First-principles data

trigonal GaAl₅N₆ [P31m], (101̄0) slab, 4.7 Å film
functional: LDA
ionization energy: 5.70 eV

rhombohedral cadmium chloride (CdCl₂) [R3̄m], sheet, 2 layers
functional: PBE+D3(BJ)
ionization energy: 7.98 eV

monoclinic SnC₃O₈ [C2], Ge_C (site 2 of 2), 1 in 6
functional: PW91
remark: doubtful: it includes the strain energy of another functional's geometry
substitution energy: -2.87 eV

wurtzite zinc selenide [P6₃mc], (101̄0) slab, 14.0 Å film
functional: r2SCAN
surface energy: 0.38 J/m²
observed: ZnSe (F-43m): surface energy 0.6 J/m² ((110) face, fracture energy, fracture experiments)

trigonal Ga₂AlP₂As [P3m1], (112̄0) slab, 4.0 Å film
functional: PBEsol+D3
electron affinity: 3.64 eV

orthorhombic TiNb₂MoSi₈ [C222], neutral V_Nb, 24-atom cell
functional: PBE
density of states within about 0.4 eV of the Fermi level: 0.349 states/eV per atom

monoclinic Hf₅ZrN₆ [C2/m], neutral V_Hf (site 2 of 3), 36-atom cell, from the pure elements
functional: MACE-MPA-0 (machine-learned potential)
formation energy: 2.11 eV

tetragonal MoWPt₃Au₃ [I4mm]
functional: revPBE
density of states within about 0.4 eV of the Fermi level: 1.471 states/eV per atom

rhombohedral bismuth telluride (Bi₂Te₃) [R3̄m], sheet, 3 layers
functional: PBE+D3(BJ)
cleavage energy: 0.45 J/m²

Si5GeN8 [Pm], C substituting for N (site 5 of 8), 1 in 16
functional: PBE+D3
remark: doubtful: it includes the strain energy of another functional's geometry
substitution energy: 3.40 eV

rhombohedral MgCdZn₂O₄ [R3m]
functional: PBE+D3
shear modulus (Hill average): 25.11 GPa
Young's modulus (Hill average): 69.93 GPa
elastic constant C11: 152.9 GPa
elastic constant C12: 80.53 GPa

Sn₃ZnO₄, sheet
functional: HSE06@PBE
calculated band gap: 3.46 eV

monoclinic WMoP₂As₂ [Cm], neutral V_Mo, 36-atom cell, from the pure elements
functional: PET-OMAD-S (machine-learned potential)
formation energy: 2.47 eV

trigonal HgMg₃S₂Se₂ [P3m1], (112̄0) slab, 4.1 Å film
functional: r2SCAN
surface energy: 0.28 J/m²

orthorhombic antimony selenobromide (SbSeBr) [Pnma], I_Br, 1 in 8
functional: r2SCAN
remark: doubtful: it includes the strain energy of another functional's geometry
substitution energy: 0.39 eV

orthorhombic IrPtSi₂ [Pmn2₁], Ru_Ir, 12.5% Ru
functional: revTPSS
remark: doubtful: the average over energy may be far from the value at the Fermi level itself, and can even change the other way
density of states within about 0.4 eV of the Fermi level: 0.162 states/eV per atom

monoclinic GaAl₃ [C2/m], (010) slab, 8.8 Å film
functional: PBE
mean distance to the nearest neighbour: 2.793 Å
distance between the film's outermost nuclei: 7.436 Å
shortest distance between two atoms: 2.772 Å

rhombohedral NiFe [R3̄m], (101̄0) slab, 5.7 Å film
functional: PBEsol
work function: 4.68 eV

cubic Ni₃RuSi₈ [Pm3̄m]
functional: PBEsol
density: 5.170 g/cm³
mean distance to the nearest neighbour: 2.347 Å
lattice constant a: 5.442 Å
mean distance from Ni to its 8 nearest neighbours: 2.343 Å
mean distance from Ru to its 8 nearest neighbours: 2.400 Å

TaNb2W3C5 [Cm]
functional: LAK
density of states within about 0.4 eV of the Fermi level: 0.361 states/eV per atom

orthorhombic InAlN₂ [Pmn2₁]
functional: CHGNet 0.3.0 (machine-learned potential)
bulk modulus: 151 GPa

trigonal In₃GaSe₄ [P3m1], neutral V_In (site 3 of 3), 32-atom cell
functional: PBE+D3(BJ)
remark: doubtful: the moment doesn't fit the electron count, so bands are partly filled on this k-mesh
net spin moment of the cell: 0.555 μB
largest spin moment on one atom: 0.027 μB

nickel monoboride (NiB), (001) film, about 9 Å thick, with Al for the outermost B
functional: revPBE
work function: 3.97 eV

cubic magnesium oxide (MgO) [Pm3̄n], (001) slab, 9.4 Å film
functional: PBE
ionization energy: 4.39 eV
observed: MgO (Fm-3m): ionisation energy 6.7 eV (MIES)